{"compound": "NbGa2", "space_group": "Cmcm", "method": "r2SCAN", "E_f [eV/atom]": -0.35}
{"compound": "Rb2BaH4", "space_group": "I-42d", "method": "r2SCAN+rVV10", "atomic volume [Å3/atom]": 20.9}
{"compound": "zinc-blende GaAs", "space_group": "F-43m", "method": "HSE06", "computed VBM–CBM gap [eV]": 1.45, "observed": "band gap = 1.43 eV (bulk)"}
{"compound": "Ba3Ta2O8", "space_group": "R-3m", "method": "DD-r2SCANH with spin-orbit coupling", "DD-r2SCANH minimum direct gap minus fundamental gap [eV]": 0.04}